crystal; system; theory; remark; result
an extra O atom in amorphous Ru37Ta37N26; in one cell, at the highest saddle of the easiest endless path, with nearby atoms Ta 2.02, Ru 2.03, Ru 2.05, Ta 2.16, Ta 2.53 Å away; r2SCAN meta-GGA; a learned potential made the glass; "AIM charge of O -1.19 e; partial atomic volume Ω_O (rough estimate) 6.5 Å3; Δr_max over all host atoms (found for N) 1.04 Å"
ionizing electron–C2HCl3 collision producing CCl2 + CHCl⁺ + 2e in the gas phase; parent molecule: trichloroethylene; CCSD(T)//ωB97X-D3(BJ); -; thermochemical threshold Eth(0 K) 14.86 eV